Simulation summary

We ran r²SCAN+rVV10 on ReTl2KCl8 [P2/m, #10] and found that its magnitude of the Re spin magnetic moment with spin-orbit coupling is 1.35 Bohr magnetons and its net spin magnetic moment including spin–orbit interaction is 1.95 μB per formula unit.
When K4Na2Pd(HIO6)2·8H2O [P-1, #2] is calculated with r²SCAN, the absolute value of the nuclear quadrupole coupling constant of iodine is 122 MHz and the highest zero-field quadrupole resonance frequency of the I nuclei is 33.0 MHz.